Calculated properties

| Formula | Space group | System | Theory | Result |
|---|---|---|---|---|
| cubic Cr₄C₃N | Pm3̄m, No. 221 | using the Nb₄C₃N cell parameters | LAK | DOS within ~0.2 eV of EF 0.458 states/eV per atom; spin polarization near EF 93.12 %; maximum local spin moment 2.808 Bohr magnetons |
| cubic BaSrHf₂O₆ | Fm3̄m, No. 225 | (110) plane strained biaxially by +1.6%, remaining dimensions unchanged | DFT-PBEsol | average in-plane stress (tensile positive) 6.153 GPa |
| Be5Pt | F-43m | - | DFT-PBE | isotropic aggregate VP 7.161 km s⁻¹; polycrystalline transverse sound velocity 4.640 km s⁻¹; Debye temperature from elastic wave velocities 732.1 K |
| rhombohedral Sc₂InHf₂N₅ | R3̄m, No. 166 | at a pressure of 6 GPa | DFT-PBE | mean atomic volume 12.6 Å3/atom |
| trigonal SiGe | P3m1, No. 156 | - | DFT (LDA) | G_VRH 58.00 GPa; Young's modulus E in the Hill approximation 142.0 GPa; elastic stiffness constant C11 171.1 GPa; elastic stiffness constant C12 49.23 GPa; elastic stiffness constant C13 37.52 GPa |
| Si4CGe3 | Amm2 | -1.6% uniaxial strain along [010] | PET-OMat-S (machine-learned potential) | mean atomic volume 18.4 Å3/atom |
| rhombohedral Sn₂Si₃CGe₄ | R3m, No. 160 | - | PET-OMAD-S (machine-learned potential) | formation enthalpy 0.26 eV/atom |
| hexagonal PdRuGe | P6₃/mmc, No. 194 | using the PdNiGe cell parameters | DFT-PBEsol | average nearest-neighbour interatomic distance 2.485 Å; mean bond length between the Ru site and its 14 nearest neighbours 2.731 Å |